When zinc blende ZnO with Li on 25% of the cation sites and Ga on 25% of the cation sites (stress-free, one quasi-random Zn24Li12Ga12O48 cell) is calculated with r²SCAN+rVV10, the effective coordination number of Zn is 3.8, the mean bond length of Zn is 1.955 Å, the effective coordination number of Ga is 3.9, the mean bond length of Ga is 1.856 Å, the effective coordination number of Li is 3.7 and the mean bond length of Li is 1.932 Å.
When Mg-substituted ZnS in the rocksalt structure (Mg cation-site fraction 16.7%) (zero stress, one Zn40Mg8S48 special quasirandom structure (SQS)) is calculated with r²SCAN+rVV10, the effective coordination number of Zn is 5.9, the mean bond length of Zn is 2.523 Å, the effective coordination number of Mg is 6.0, the mean bond length of Mg is 2.572 Å, the effective coordination number of S is 5.9 and the mean bond length of S is 2.531 Å.